Calculated properties

With r²SCAN, we obtain for Ba2NbWN5 (Cmc2_1, no. 36) an rms displacement of Ba along the a axis at 298 K of 0.075 Å, an rms displacement of Ba along the b axis at 298 K of 0.097 Å, an rms thermal displacement of Ba atoms parallel to c at 298 K of 0.098 Å, an rms displacement of Nb along the a axis at 298 K of 0.074 Å, an rms displacement of Nb along the b axis at 298 K of 0.071 Å and an rms thermal displacement of Nb atoms parallel to c at 298 K of 0.079 Å.
With r²SCAN, we obtain for BaMnPtO6 (P312, no. 149) an rms thermal displacement of O atoms parallel to c at 298 K of 0.103 Å and a root mean square atomic displacement (O, ⊥ c, 298 K) of 0.094 Å.
Calculations on R-Nb2O5 (C2/m) with r²SCAN yield an rms displacement of Nb along the a axis at 298 K of 0.061 Å, an rms displacement of Nb along the b axis at 298 K of 0.062 Å, an rms thermal displacement of Nb atoms parallel to c at 298 K of 0.058 Å, an rms displacement of O along the a axis at 298 K of 0.090 Å, an rms displacement of O along the b axis at 298 K of 0.102 Å and an rms thermal displacement of O atoms parallel to c at 298 K of 0.088 Å.
With r²SCAN, we obtain for Mn2CrGeS6 (R3, no. 146) an rms thermal displacement of S atoms parallel to c at 298 K of 0.091 Å and a root mean square atomic displacement (S, ⊥ c, 298 K) of 0.087 Å.
Calculations on SrAg2GeSe2S2 (C2, no. 5) with r²SCAN yield an rms displacement of Ag along the a axis at 298 K of 0.146 Å, an rms displacement of Ag along the b axis at 298 K of 0.194 Å, an rms thermal displacement of Ag atoms parallel to c at 298 K of 0.140 Å, an rms displacement of Sr along the a axis at 298 K of 0.180 Å, an rms displacement of Sr along the b axis at 298 K of 0.114 Å and an rms thermal displacement of Sr atoms parallel to c at 298 K of 0.163 Å.
With r²SCAN+rVV10, we obtain for Pb2HgO2Cl2 (C2/m, no. 12) an rms displacement of O along the a axis at 298 K of 0.108 Å, an rms displacement of O along the b axis at 298 K of 0.109 Å, an rms thermal displacement of O atoms parallel to c at 298 K of 0.112 Å, an rms displacement of Cl along the a axis at 298 K of 0.185 Å, an rms displacement of Cl along the b axis at 298 K of 0.131 Å and an rms thermal displacement of Cl atoms parallel to c at 298 K of 0.145 Å.
With r²SCAN+rVV10, we obtain for ZnIn2TeSe3 (P1, no. 1) an rms displacement of Te along the a axis at 298 K of 0.115 Å, an rms displacement of Te along the b axis at 298 K of 0.110 Å, an rms thermal displacement of Te atoms parallel to c at 298 K of 0.116 Å, an rms displacement of Se along the a axis at 298 K of 0.115 Å, an rms displacement of Se along the b axis at 298 K of 0.116 Å and an rms thermal displacement of Se atoms parallel to c at 298 K of 0.111 Å.
Calculations on MgV5O12 (P1, no. 1) with r²SCAN+U yield an rms displacement of Mg along the a axis at 298 K of 0.095 Å, an rms displacement of Mg along the b axis at 298 K of 0.084 Å, an rms thermal displacement of Mg atoms parallel to c at 298 K of 0.088 Å, an rms displacement of V along the a axis at 298 K of 0.081 Å, an rms displacement of V along the b axis at 298 K of 0.089 Å and an rms thermal displacement of V atoms parallel to c at 298 K of 0.086 Å.
With r²SCAN+rVV10, we obtain for Se2S (C2, no. 5) an rms displacement of Se along the a axis at 298 K of 0.156 Å, an rms displacement of Se along the b axis at 298 K of 0.168 Å, an rms thermal displacement of Se atoms parallel to c at 298 K of 0.113 Å, an rms displacement of S along the a axis at 298 K of 0.178 Å, an rms displacement of S along the b axis at 298 K of 0.154 Å and an rms thermal displacement of S atoms parallel to c at 298 K of 0.115 Å.
Calculations on AgInSeS (Cc) with r²SCAN+rVV10 yield an rms displacement of Ag along the a axis at 298 K of 0.200 Å, an rms displacement of Ag along the b axis at 298 K of 0.196 Å, an rms thermal displacement of Ag atoms parallel to c at 298 K of 0.200 Å, an rms displacement of In along the a axis at 298 K of 0.133 Å, an rms displacement of In along the b axis at 298 K of 0.134 Å and an rms thermal displacement of In atoms parallel to c at 298 K of 0.128 Å.
With r²SCAN, we obtain for BaBe(PO4)F (Cc) an rms displacement of P along the a axis at 298 K of 0.076 Å, an rms displacement of P along the b axis at 298 K of 0.076 Å, an rms thermal displacement of P atoms parallel to c at 298 K of 0.071 Å, an rms displacement of O along the a axis at 298 K of 0.099 Å, an rms displacement of O along the b axis at 298 K of 0.100 Å and an rms thermal displacement of O atoms parallel to c at 298 K of 0.095 Å.
Calculations on BaAu2SiS4 (I222, no. 23) with r²SCAN+rVV10 yield an rms displacement of Ba along the a axis at 298 K of 0.155 Å, an rms displacement of Ba along the b axis at 298 K of 0.151 Å, an rms thermal displacement of Ba atoms parallel to c at 298 K of 0.118 Å, an rms displacement of Au along the a axis at 298 K of 0.117 Å, an rms displacement of Au along the b axis at 298 K of 0.155 Å and an rms thermal displacement of Au atoms parallel to c at 298 K of 0.125 Å.
With r²SCAN+rVV10, we obtain for C5H9N2O8Tm (C222_1, no. 20) an rms displacement of N along the a axis at 298 K of 0.172 Å, an rms displacement of N along the b axis at 298 K of 0.213 Å, an rms thermal displacement of N atoms parallel to c at 298 K of 0.190 Å, an rms displacement of H along the a axis at 298 K of 0.298 Å, an rms displacement of H along the b axis at 298 K of 0.236 Å and an rms thermal displacement of H atoms parallel to c at 298 K of 0.276 Å.
Calculations on Cd3Te2S (P3m1, no. 156) with r²SCAN+rVV10 yield an rms thermal displacement of Cd atoms parallel to c at 298 K of 0.153 Å, a root mean square atomic displacement (Cd, ⊥ c, 298 K) of 0.156 Å, an rms thermal displacement of Te atoms parallel to c at 298 K of 0.136 Å, a root mean square atomic displacement (Te, ⊥ c, 298 K) of 0.140 Å, an rms thermal displacement of S atoms parallel to c at 298 K of 0.131 Å and a root mean square atomic displacement (S, ⊥ c, 298 K) of 0.121 Å.
With r²SCAN, we obtain for Cu2ZnSnSe2S2 (Fmm2) an rms displacement of Cu along the a axis at 298 K of 0.134 Å, an rms displacement of Cu along the b axis at 298 K of 0.122 Å, an rms thermal displacement of Cu atoms parallel to c at 298 K of 0.132 Å, an rms displacement of Zn along the a axis at 298 K of 0.111 Å, an rms displacement of Zn along the b axis at 298 K of 0.112 Å and an rms thermal displacement of Zn atoms parallel to c at 298 K of 0.112 Å.
Calculations on Cu2ZnSiTeS3 (Cm, no. 8) with r²SCAN yield an rms displacement of Si along the a axis at 298 K of 0.083 Å, an rms displacement of Si along the b axis at 298 K of 0.086 Å, an rms thermal displacement of Si atoms parallel to c at 298 K of 0.084 Å, an rms displacement of Te along the a axis at 298 K of 0.087 Å, an rms displacement of Te along the b axis at 298 K of 0.096 Å and an rms thermal displacement of Te atoms parallel to c at 298 K of 0.092 Å.